Calculations on Y substituting for Al neighboring a missing N atom (Y$_{Al}$–v$_{N}$) in wurtzite aluminum nitride (charge -1, spin 1, about Cs symmetry, nucleus: N with 4 Al at 1.91 to 1.95 Å and 1 Y at 2.89 Å, 2.89 Å from the atom with the most spin) with r²SCAN on HSE06 geometries (remark: the ground state is unsure; in a test radical the isotropic part was over 25% off the all-electron value) yield a ¹⁴N Fermi contact hyperfine constant of 11.8 MHz and a nitrogen-14 anisotropic hyperfine parameter (A∥ − a)/2 of 0.96 MHz.